transition-state theory on optB88-vdW//r²SCAN+rVV10 run on amorphous Si3N4 with 4.3 NH2 and 4.3 NH per nm², reaction N-H* + Ir(MeCp)(chd) → N-Ir(chd)* + MeCpH (Ir(MeCp)(chd) = (1,3-cyclohexadiene)(methylcyclopentadienyl)iridium), 1.16 nm² cell, gas at 10 Pa (remark: r2SCAN+rVV10 missed its lab check on sticking probabilities; a higher saddle may lie on the way; includes a surface proton's move; its edge-sharing tetrahedra may be unusually reactive; one patch of a glass that a learned potential made; the slab has a lower form) finished: log10 of the net rate per site in s⁻¹, ignoring competing reactions (150 °C) = -10.1, log10 of the net rate per site in s⁻¹, ignoring competing reactions (250 °C) = -8.6, log10 of the net rate per site in s⁻¹, ignoring competing reactions (350 °C) = -7.6, log10 of the net rate per site in s⁻¹, ignoring competing reactions (450 °C) = -6.8
transition-state theory on optB88-vdW//r²SCAN+rVV10 run on clean (100) surface of TiN, reaction C4H10O3P* + H2O → BuPO3H2 + OH* at a full inhibitor layer of butylphosphonic acid (bound by BuPO3H2 → PC4H10O3* + ½ H2; 5.6 per nm²), 1.78 nm² cell, gas at 10 Pa (remark: r2SCAN+rVV10 missed its lab check on layers' densities and losses; a higher saddle may lie on the way; its electronic state is in doubt) finished: log10 of the net rate per site in s⁻¹, ignoring competing reactions (150 °C) = -18.4, log10 of the net rate per site in s⁻¹, ignoring competing reactions (250 °C) = -14.7, log10 of the net rate per site in s⁻¹, ignoring competing reactions (350 °C) = -12.1, log10 of the net rate per site in s⁻¹, ignoring competing reactions (450 °C) = -10.2
ωB97M-V//r²SCAN+rVV10 run on amorphous SiO2 with 4.1 OH/nm², reaction O-H* + HfCl4 → O-HfCl3* + HCl at a full inhibitor layer of (tert-butyl)(dimethylamino)dimethylsilane (bound by SiMe2(tBu)(NMe2) + H* → SiC6H15* + C2H7N; 2.1 per nm²), 1.45 nm² cell (remark: not checked against measurements; one patch of a glass that a learned potential made; the slab has a lower form) finished: transition-state energy (relative to the separated reactants) = -0.02 eV, activation barrier (from the adsorbed state) = 0.93 eV, shift of the transition-state energy by the inhibitor (inhibited less uninhibited surface, each at its best site) = 0.69 eV, reaction energy (from the separated reactants to the adsorbed products) = -0.33 eV, reaction energy (from the separated reactants to the separated products) = -0.09 eV
transition-state theory on rev-vdW-DF2//r²SCAN+rVV10 run on amorphous HfO2 with 6.7 OH per nm², reaction O-H* + Hf(NMe2)4 → O-Hf(NMe2)3* + HNMe2 (Hf(NMe2)4 = tetrakis(dimethylamido)hafnium) at a full inhibitor layer of phenylphosphonic acid (bound by PhPO3H2 + OH* → PC6H5O3* + H* + H2O; 3.3 per nm²), less one molecule per cell,, 1.19 nm² cell, gas at 10 Pa (remark: not checked against measurements; one patch of a glass that a learned potential made; with estimated vibrations) finished: log10 of the rate constant of the reaction from the adsorbed state in s⁻¹ (250 °C) = 4.3
optB88-vdW//r²SCAN+rVV10 run on clean (111) facet of Cu, reaction Ru(tmm)(CO)3 → Ru(tmm)(CO)2* + CO* (Ru(tmm)(CO)3 = tricarbonyl(trimethylenemethane)ruthenium) at a full inhibitor layer of HCOOH (bound by HCOOH → CHO2* + ½ H2; 6.7 per nm²), 1.48 nm² cell (remark: not checked against measurements; the inhibitors move aside, over an unknown barrier) finished: reaction energy (from the separated reactants to the adsorbed products) = 0.72 eV
rev-vdW-DF2//r²SCAN+rVV10 run on uncovered cubic TaN(100) in a distorted form, reaction C2H3O2* → CH3* + CO2 at a full inhibitor layer of acetic acid (bound by AcOH → C2H3O2* + ½ H2; 5.2 per nm²), 1.54 nm² cell (remark: r2SCAN+rVV10 missed its lab check on layers' densities and losses; a structure isn't fully relaxed; the ideal slab's distortion is peculiar to this cell) finished: reaction energy (to the separated products) = 2.62 eV, desorption energy of the gaseous product = 0.54 eV
transition-state theory on optB88-vdW//r²SCAN+rVV10 run on bare W(110), (cyclopentadienyl)trimethoxohafnium adsorbed on a full inhibitor layer of butanethiol (bound by BuSH → C4H9S* + ½ H2; 6.1 per nm²), less one molecule per cell,, 1.48 nm² cell (remark: not checked against measurements; the reference layer relaxed to a lower form; with estimated vibrations) finished: Arrhenius activation energy of molecular desorption (250 °C) = 0.84 eV, log10 of the rate constant of molecular desorption in s⁻¹ (150 °C) = 8.3, log10 of the rate constant of molecular desorption in s⁻¹ (250 °C) = 10.2, log10 of the rate constant of molecular desorption in s⁻¹ (350 °C) = 11.5
transition-state theory on HSE06-D3(BJ)//r²SCAN+rVV10 run on amorphous Ta2O5 with 4.7 OH/nm², MoCl5 adsorbed on a full inhibitor layer of trimethoxy(propyl)silane (bound by Si(nPr)(OMe)3 + H* → SiC5H13O2* + CH4O; 1.6 per nm²), less one molecule per cell,, 1.27 nm² cell, gas at 10 Pa (remark: not checked against measurements; one patch of a glass that a learned potential made; the slab has a lower form; with estimated vibrations) finished: log10 of the equilibrium fractional coverage by the intact molecule, ignoring reactions (400 °C) = -2.1
transition-state theory on optB88-vdW//r²SCAN+rVV10 run on clean (0001) facet of Ru, H2O adsorbed on a full inhibitor layer of CF3COOH (bound by CF3COOH → C2O2F3* + ½ H2; 6.3 per nm²), 1.57 nm² cell, gas at 10 Pa (remark: r2SCAN+rVV10 missed its lab check on layers' densities and losses) finished: log10 of the equilibrium fractional coverage by the intact molecule, ignoring reactions (250 °C) = -3.1
transition-state theory on r²SCAN+rVV10 (no better than guessing on published processes) run on clean Cu(111) surface versus an a-SiO2 surface with 4.1 OH groups per nm², initial uptake of Co(CO)3(NO) with no inhibitor, precursor at 10 Pa (remark: this method missed its lab check on sticking probabilities; first steps on ideal surfaces, not a film's selectivity; one patch of a glass that a learned potential made; the slab has a lower form; this approach missed its lab check on selectivity) finished: log10 of the uptake rate on Cu(111) over that on SiO2 (150 °C) = 14.7
HSE06-D3(BJ)//r²SCAN+rVV10 run on wurtzite CoO(0001) with 5.7 bridging OH per nm² (a model of cobalt's native oxide), reaction MoO2Cl2 → MoO2Cl* + Cl* at a full inhibitor layer of 3-hexyne (bound by hexyne + H* → C6H11*; 2.8 per nm²), 1.40 nm² cell (remark: not checked against measurements; from a constrained structure, not a true saddle; the top may be a constrained point on the way into the layer) finished: transition-state energy (relative to the separated reactants) = 0.79 eV, shift of the transition-state energy by the inhibitor (inhibited less uninhibited surface, each at its best site) = 3.36 eV
rev-vdW-DF2//r²SCAN+rVV10 run on amorphous RuO2 film on Ru(0001) bearing 3.8 OH/nm² (model of the native oxide on Ru), reaction C4H12NOSi* + H2 → C4H13NOSi + H* at a full inhibitor layer of bis(dimethylamino)dimethylsilane (bound by SiMe2(NMe2)2 + H* → SiC4H12N* + C2H7N; 1.9 per nm²), 1.57 nm² cell (remark: r2SCAN+rVV10 missed its lab check on layers' densities and losses; its electronic state is in doubt; one patch of a glass that a learned potential made; the reference surface relaxed to a lower form; the surface rearranged as it relaxed) finished: activation barrier (from the adsorbed state) = 0.27 eV, transition-state energy (relative to the separated reactants) = 0.22 eV, reaction energy (from the separated reactants to the adsorbed products) = -0.56 eV, reaction energy (from the separated reactants to the separated products) = 0.77 eV, desorption energy of the gaseous product = 1.33 eV